DFT results

With HISS, we obtain for an O vacancy near the interface of amorphous Al2O3 on amorphous InGaZnO4 (5.1 Å into the amorphous Al2O3 from interface 1) (remark: one site in one model; one charge is only metastable; the same calculation in HSE06 missed its lab check) a Fermi level above the amorphous InGaZnO4 VBM at which charge states +1 and 0 have equal formation energy of 4.06 eV.
Calculations on O vacancy near the amorphous SiO2/amorphous InGaZnO4 interface (6.4 Å into the amorphous InGaZnO4 from interface 1, at a site bonded to 1 Ga + 1 In + 1 Zn) with r2SCAN meta-GGA (remark: one site in one model; one charge is only metastable; the glass itself may hold the carrier; a nearby site is lower; a lower state of another sort isn't counted; a lower structure may be missing; the same calculation in HSE06 missed its lab check) yield a Fermi level above the amorphous InGaZnO4 VBM at which charge states +2 and +1 have equal formation energy of 2.09 eV and a Fermi level above the amorphous InGaZnO4 VBM at which charge states +2 and 0 have equal formation energy of 1.70 eV.